Calculated properties

Within rev-vdW-DF2, the reaction Sc(Me-amd)Cp2* → ScCp2* + Me-amd* on Al/Sc-terminated Al3Sc(111) (Me-amd: N,N'-dimethylacetamidinate) (remark: this method puts whole depositions too far uphill) is found to have a ΔE of reaction with adsorbates at infinite separation of -0.49 eV.
Within PBE0-D3(BJ) on r2SCAN+rVV10 geometries, the reaction Si-H + H2O → Si-OH + H2 of one molecule with one Si-H bond in hydrogenated amorphous silicon nitride (SiN:H) with 20% H (modelled as Si44N62H26) (lowest found in a search over such bonds) (remark: the same calculation in r2SCAN+rVV10 missed its lab check on reaction energies; the glass is a bond-switching model) is found to have a reaction energy ΔE (from the isolated molecule and bare glass, byproduct released as gas, negative if favorable) of -1.31 eV.
Within r2SCAN+rVV10, the etch step (*Si)3SiF + ClF(g) → (*Si)2SiF2 + *SiCl (ClF breaking the Si-Si back bond) on Si(111), with one F on each top Si atom (1.15 nm² cell) (remark: not checked against measurements; a ligand bridges two atoms, which the equation doesn't show; other bonds change too) is found to have an E(product) − E(separated reactants) of -2.66 eV.
Within rev-vdW-DF2//r2SCAN+rVV10, the reaction O-H* + WCl5 → O-WCl4* + HCl on non-crystalline SiO2 with 4.1 surface OH groups per square nanometer (1.45 nm² cell) (remark: not checked against measurements; one patch of a glass that a learned potential made; the slab has a lower form) is found to have an energy of the adsorbed products relative to the separated reactants of -0.46 eV, an overall reaction energy, separated reactants to separated products of -0.42 eV, a reaction energy from the separated reactants to the separated products, with the surface annealed of -0.55 eV and a product desorption energy of 0.04 eV.
Within rev-vdW-DF2//r2SCAN+rVV10, the reaction RuO4 → RuO3* + O* at a full inhibitor layer of 1,3-dimethylimidazol-2-ylidene (bound by IMe → C5H7N2* + ½ H2; 3.4 per nm²), less one molecule per cell, on clean TiN (100) facet (1.78 nm² cell) (remark: not checked against measurements; its electronic state is in doubt; other bonds change too) is found to have an energy of the adsorbed products relative to the separated reactants of -7.46 eV.
C2H5* → C2H4* + H* on Al-terminated RuAl(100) with 9.3 Al/nm² preadsorbed (1.07 nm² cell) was studied in r2SCAN+rVV10//rev-vdW-DF2 (remark: not checked against measurements), where its ΔE of reaction with adsorbates at infinite separation equals 0.34 eV.
Within RPBE//rev-vdW-DF2, *CH3CH(CH3)CHC(CH3)CH3 → *CH3C(CH3)CHC(CH3)CH3 + *H over Ru(10-15) (remark: not checked against measurements) is found to have a ΔE of reaction with adsorbates at infinite separation of -0.48 eV.
The reaction Ru(cymene)(chd) → Ru(cymene)* + chd (Ru(cymene)(chd) = (1,3-cyclohexadiene)(p-cymene)ruthenium) on AlN(0001) with 75% of the surface Al atoms bearing NH2 and 25% bearing NH3 (1.00 nm² cell) was studied in HSE06-D3(BJ)//r2SCAN+rVV10 (remark: not checked against measurements; crowded by its periodic images; its electronic state is in doubt; the polar slab has an unscreened field), where its overall reaction energy, separated reactants to separated products equals 1.97 eV.
The reaction O-H* + RuO4 → O-RuO3(OH)* on hydroxylated wurtzite ZnO(0001), with 5.6 bridging OH per nm² (1.08 nm² cell) was studied in HSE06-D3(BJ)//r2SCAN+rVV10 (remark: not checked against measurements; other bonds change too; the polar slab has an unscreened field), where its ΔE, separated reactants → adsorbed products, annealed surface equals -0.90 eV.
The reaction AsH2* + H* → AsH* + H2(g) (elimination from an adsorbed fragment; the group's H leaves with the other site's H) at the two atoms of one dimer (Ge-AsH2 and Ge-H) on otherwise H-saturated Si(001)(2×1) (2.36 nm² cell) was studied in rev-vdW-DF2//r2SCAN+rVV10 (remark: not checked against measurements; its electronic state is in doubt; the path's product lies well above the lowest), where its ΔE_rxn (separated products) equals 1.67 eV and its E_des of the gaseous product equals 0.06 eV.
Within RPBE//rev-vdW-DF2, the surface step CH2CH(CH2)O* + O* → CH2CH(CH)O* + OH* on the (111) face of iridium (remark: not checked against measurements) is found to have a ΔE of reaction with adsorbates at infinite separation of 0.71 eV.
Within RPBE//rev-vdW-DF2, the fragmentation of adsorbed Ta(CH3O)4 into Ta(CH3O)3 and CH3O adspecies on Si-terminated TaSi2(10-12) (remark: this method puts whole depositions too far uphill; the surface itself rearranges) is found to have a ΔE of reaction with adsorbates at infinite separation of 0.24 eV.
Within rev-vdW-DF2, the reaction SiHCl3* → SiCl3* + H* on Rh(211) (remark: not checked against measurements) is found to have a ΔE of reaction with adsorbates at infinite separation of -1.77 eV.
Within optB88-vdW//rev-vdW-DF2, the reaction ring-C6* → chain-C6* on Ni-terminated δ-Ni2Si(100) (axes b < a < c) (chain-C6: a chain of bare carbon atoms, ring-C6: a ring of bare carbon atoms) (remark: not checked against measurements) is found to have a ΔE of reaction with adsorbates at infinite separation of -1.67 eV.
the reaction CH2CHCCH2* + O* → CH2CHCCH* + OH* on Mo(110) was studied in rev-vdW-DF2 (remark: not checked against measurements), where its ΔE of reaction with adsorbates at infinite separation equals 0.39 eV.
Within r2SCAN+rVV10//rev-vdW-DF2, the W(110) surface reaction step Al(CH3)2(s) + WOF4(s) → Al(CH3)2F(s) + WOF3(s), with (s) denoting an adsorbed surface species (remark: this method puts whole depositions too far uphill; a bond is so stretched that an adsorbate may be little more than its pieces) is found to have a ΔE of reaction with adsorbates at infinite separation of -1.44 eV.